Simulation summary

compound	symmetry	system	method	remark	result	observed
Tl4CaCl6	R-3c	-	r2SCAN+rVV10	-	volume per atom 29.8 A^3/atom	-
KPrMo2O8	C2/c	(112) surface	r2SCAN	perhaps lowered by a distortion	surface energy γ 0.59 J/m^2	-
Mg4InGa7Sn4N16	I-4	(101) surface	r2SCAN	may be polar	surface energy γ 2.21 J/m^2	-
CaLaFeSnO6	Pc	-	r2SCAN	-	mass density 6.02 g/cm3; energy relative to competing phases 36 meV per atom; cohesive energy per atom 5.71 eV per atom	-
Hg7As4Br6	Pa-3	spin polarization neglected	r2SCAN+rVV10	-	volume per atom 28.1 A^3/atom	-
Pr5Si3	I4/mcm	-	r2SCAN	-	E_form of the lowest-energy stoichiometric antisite pair 2.74 eV	-
chalcopyrite MgSiP2	-	-	the study of doping limits (r2SCAN, against HSE06's band edges)	-	n-type doping limit (E_CBM − E_F) -0.429 eV; Fermi-level limit for hole doping, measured upward from the top of the valence band 0.28 eV	-
Ta2Nb3C4F	Cm	spin polarization neglected	r2SCAN	-	calculated band gap E_g 0.00 eV	-
(3-2-12)-oriented HfTi6N7 surface	R-3	-	r2SCAN	-	r2SCAN-calculated chlorine adsorption energy ΔE_Cl -2.461 eV	-
(011)-oriented MnFe14Si surface	Cmmm	-	r2SCAN	-	surface energy γ 2.28 J/m^2	-
ZrSb2	Pnma	-	r2SCAN	-	heat of formation -0.63 eV per atom	-
γ′-Ni3Al	-	-	r2SCAN+rVV10	-	mass density 7.76 g/cm3; energy relative to competing phases -34 meV per atom; cohesive energy per atom 5.04 eV per atom; total density of states (TDOS) at E_F 0.50 per eV per atom	density 7.5 g/cm³, cohesive energy 4.62 eV per atom (L1_2)
PdTe	P42/m	-	r2SCAN	-	shear modulus μ 16 GPa; Young's modulus 45 GPa	-
PbTi2O6	Pbcn	-	r2SCAN	-	magnetic moment per atom 0.00 Bohr magnetons per atom	-
Hf4C3N	R-3m	-	PBEsol	-	bulk modulus 255 GPa	-
CsLiZn3O4	Cm	-	HSE06	-	calculated band gap E_g 3.52 eV	-
Y2Bi2O7	P21	-	HSE06	-	calculated band gap E_g 2.36 eV	-
Sc3Ni4Si4	Immm	-	r2SCAN	-	calculated band gap E_g 0.00 eV	-
Sr2SiS4	P21/m	-	the study of doping limits (r2SCAN, against HSE06's band edges)	-	n-type doping limit (E_CBM − E_F) 1.37 eV	-
Zn16SnSi7O40	Cm	-	r2SCAN	-	mass density 3.76 g/cm3; energy relative to competing phases 144 meV per atom; cohesive energy per atom 4.49 eV per atom	-
La2CdO4	Fd-3m	-	the study of doping limits (r2SCAN, against HSE06's band edges)	-	n-type doping limit (E_CBM − E_F) 0.83 eV	-
chalcopyrite MgGeP2	-	-	r2SCAN	-	bulk modulus 72 GPa	-
Ba2Zn2(AsO4)2(TeO3)	P21/c	-	r2SCAN+U, at the ground state's structure	-	predicted Ce³⁺ 5d level position below the host CBM 0.32 eV	-
Bi3V16O32	P1	-	r2SCAN+U	-	volume per atom 11.4 A^3/atom	-